Calculated properties

compound; space group; system; method; remark; result
BeO; P42/mnm; (001) surface, ending in BeO over BeO, from the bulk band edges; HSE06; -; ionisation energy 8.3 eV
Cu2ZnGeSe2S2; Fmm2; (100) surface, ending in half a plane of Cu2S2 over ZnGeSe2, from the bulk band edges; r2SCAN; -; ionisation energy 5.4 eV
Mn2GeS4; Pnma; (100) surface, ending in Mn over 2 S, from the bulk band edges; HSE06; -; ionisation energy 6.6 eV
Cu1.5Co0.5MnSn; Fm-3m, no. 225; random solid solution; r2SCAN; -; V/N 15 A^3/atom
Mg4Sb2O9; P-3c1, no. 165; Mg monovacancy (V(Mg)), Wyckoff position 4d (1/3, 2/3, 0.31); HSE06; -; "trap level Et − Ev (-/2-) 1.68 eV; trap depth Ec − Et (-/2-) 3.15 eV"
Ga2SbP; I-42d; P vacancy; r²SCAN with HSE06 band edges; -; "zero-phonon line (ZPL) for electron capture at q = +1 0.92 eV; relaxation energy E_rel (electron capture, initial charge +1) 0.37 eV; average phonon energy ⟨ħω⟩ for electron trapping at a defect of charge +1 14 meV; Huang–Rhys factor (lower bound) for electron capture in the +1 charge state 26.9; classical NMP barrier (e⁻ capture, initial charge state +1) 0.20 eV; Eem (radiative e⁻ capture, initial charge +1) 0.55 eV"
In2CrTiF8; P-1; (-111) surface, ending in F over F and F; r²SCAN+U+rVV10; -; γ_surf 0.5 J m⁻²
BaCu2O2; I41/amd, no. 141; interstitial H atom (H(i)); HSE06; -; "trap level Et − Ev (+/0) 1.75 eV; trap depth Ec − Et (+/0) 0.83 eV; trap level Et − Ev (0/-) 1.75 eV; trap depth Ec − Et (0/-) 0.83 eV"
NbO2; P21/c, no. 14; O monovacancy (V(O)), Wyckoff position 4e at (0.12, 0.73, 0.4); DD-RSH-CAM; further charges may be stable; "trap level Et − Ev (+/0) 0.63 eV; trap depth Ec − Et (+/0) 0.50 eV"
NiZnSn; F-43m; neutral Ni vacancy, Ni-rich; r2SCAN; -; "formation energy before relaxation 0.82 eV; net magnetic moment change Δμ 0.0 μ_B"
(110)-oriented rutile NiF2 surface; P42/mnm, no. 136; F termination above Ni2F2; r²SCAN+U; -; γ_surf 0.8 J m⁻²
Ti4W2Al3C3; C2/c; Al migration by the vacancy mechanism, path: the easiest; r²SCAN on a learned potential's paths; -; E_mig 1.02 eV
Zr3Si0.25As0.75; P42/n, no. 86; random solid solution; r2SCAN; -; V/N 21 A^3/atom
monoclinic ZrO2; -; vacancy–Ca complex (V(O)–Ca(Zr)); r2SCAN; "the host may rearrange around Ca_Zr–v_O(+2); a lower state of Ca_Zr–v_O(+2) may be missing; the host may rearrange around Ca_Zr(0)"; pairing energy (Ca(Zr)[0] + V(O)[2+] ⇌ (Ca(Zr)-V(O))[2+], positive = bound) 0.84 eV
CuGa3As2Se2; P-4m2; (001) surface, ending in half a plane of Cu over Se, from the bulk band edges; r2SCAN; -; ionisation energy 4.8 eV
cristobalite-type BAsO4; I-4; interstitial As, in the growth that favours it most; r²SCAN with HSE06 band edges; -; defect formation energy at mid-gap 4.45 eV
(100)-oriented C2H6K3O8P surface; P-1, no. 2; a half-occupied layer of O termination above H; r²SCAN+rVV10; -; "height of occupied surface states above the valence-band maximum (VBM) 0.36 eV; direction-averaged surface stress (tensile positive) 0.6 N/m"
(110)-oriented CrGeWO6 surface; P42nm, no. 102; O (out of 3 O) termination above 2 O (out of 3 O) and Cr2Ge2W2O6; r²SCAN+U; -; γ_surf 1.2 J m⁻²
RbGdSe2; R-3m; (10-14) surface, ending in Se over RbGd; r²SCAN+rVV10; -; Gd magnetic moment (topmost sites, within atomic spheres) 6.98 μ_B
Sr3NiRhO6; R-3c, no. 167; -; r²SCAN+U; -; "convex hull distance ΔE_hull 3 meV per atom; calculated density 5.89 g/cm³"
(010)-oriented HoNiAl2 surface; Cmcm, no. 63; Ho termination above 2 Al; r2SCAN; -; work function φ 2.8 eV
SrCa2P2; P-3m1, no. 164; antisite Sr on the Ca sublattice (Sr(Ca)), at the allowed chemical potentials that minimize its formation energy; r²SCAN+rVV10 with HSE06 band edges; -; formation energy in the 0 charge state with the Fermi level at the valence band maximum 0.14 eV
(10-10)-oriented Pd25Ge9 surface; P-3, no. 147; Pd termination above Pd and Pd4Ge3; r2SCAN; -; work function φ 4.7 eV
PtSbSe; P213; (110) surface, ending in Se over Pt2SbSe; r2SCAN; -; work function φ 5.0 eV